Calculated properties

When orthorhombic Ni$_3$Sb [Pmmn, no. 59] (cell chosen so that a < b) is calculated with HSE06 (remark: not checked against measurements; this method has a lower state, which isn't used), the ρλ along the a axis at constant λ is 6.73 ×10⁻¹⁶ Ω m², the ρλ along the b axis at constant λ is 11.4 ×10⁻¹⁶ Ω m², the c-axis ρ₀λ figure of merit in the constant-mean-free-path approximation is 8.51 ×10⁻¹⁶ Ω m² and the (ρ₀λ)_avg, average over transport directions, constant mean free path is 8.47 ×10⁻¹⁶ Ω m².
When beta1-divanadium hydride (r2SCAN cell and atomic positions, with c > a > b) is calculated with PBEsol (remark: the lattice has imaginary phonons at 295 K in one or more functionals), the ρλ product (constant mean free path, from the direction-averaged conductivity) is 6.90 ×10⁻¹⁶ Ω m².
When tetragonal Mo$_5$As$_4$ [I4/m, no. 87] (cell and coordinates from the r²SCAN meta-GGA) is calculated with HSE06, the ρλ along the a axis at constant λ is 41.7 ×10⁻¹⁶ Ω m², the c-axis ρ₀λ figure of merit in the constant-mean-free-path approximation is 9.48 ×10⁻¹⁶ Ω m² and the ρλ product (constant mean free path, from the direction-averaged conductivity) is 19.6 ×10⁻¹⁶ Ω m².
We ran LAK on tetragonal BaMg$_2$Ge$_2$ [I4/mmm, no. 139] (cell and coordinates from the r²SCAN meta-GGA) and found that its ρλ along the a axis at constant λ is 74.0 ×10⁻¹⁶ Ω m², its c-axis ρ₀λ figure of merit in the constant-mean-free-path approximation is 76.5 ×10⁻¹⁶ Ω m² and its ρλ product (constant mean free path, from the direction-averaged conductivity) is 74.8 ×10⁻¹⁶ Ω m².
We ran PBEsol on cubic antiperovskite La$_3$AlN (cell and coordinates from the r²SCAN meta-GGA) (remark: without dispersion, so weakly bound layers or chains may lie too far apart) and found that its ρ₀λ product (constant mean free path approximation) is 19.4 ×10⁻¹⁶ Ω m².
We ran PBEsol on tetragonal Ir$_5$Sn$_7$ [I4mm, no. 107] (cell and coordinates from the r²SCAN meta-GGA) and found that its ρλ along the a axis at constant λ is 25.1 ×10⁻¹⁶ Ω m², its c-axis ρ₀λ figure of merit in the constant-mean-free-path approximation is 29.4 ×10⁻¹⁶ Ω m² and its ρλ product (constant mean free path, from the direction-averaged conductivity) is 26.4 ×10⁻¹⁶ Ω m².
When cubic IrSn$_2$ [Fm$\bar{3}$m, no. 225] (cell and coordinates from the r²SCAN meta-GGA) is calculated with r²SCAN+SOC, the ρ₀λ product (constant mean free path approximation) is 12.8 ×10⁻¹⁶ Ω m².
When orthorhombic Lu$_2$Ni$_2$Al [Immm, no. 71] (structure optimized with r2SCAN, axes chosen so that c > b > a) is calculated with r²SCAN+SOC, the ρλ along the a axis at constant λ is 9.26 ×10⁻¹⁶ Ω m², the ρλ along the b axis at constant λ is 28.7 ×10⁻¹⁶ Ω m², the c-axis ρ₀λ figure of merit in the constant-mean-free-path approximation is 13.4 ×10⁻¹⁶ Ω m² and the ρλ product (constant mean free path, from the direction-averaged conductivity) is 13.8 ×10⁻¹⁶ Ω m².